| compound | symmetry | method | result |
|---|---|---|---|
| CdRh$_{2}$O$_{4}$ | Fd$\bar{3}$m | DFT-r2SCAN | theoretical band gap 1.26 eV |
| AgZnGaTe$_{3}$ | Cm | r²SCAN with independent particles and HSE06's gap, at long wavelengths | long-wave birefringence by independent particles 0.051; long-wave refractive index by independent particles 2.93 |